DFT results

formula, system, method, bond length d_W–Si of the additional bond between the two reacting species [angstrom], Mayer bond index of the additional W–Si bond joining the two reactants, bond length d_W–H of the additional bond between the two reacting species [angstrom], Mayer bond index of the additional W–H bond joining the two reactants, sum of Hirshfeld charges on the atoms of the first reactant [e]
product-side complex on the gas-phase ligand-exchange pathway from WH3(O)Cl + SiH4 to WH4(O) + SiH3Cl, S = 0, ωB97X-V, 2.78, 0.41, 1.83, 0.40, -0.16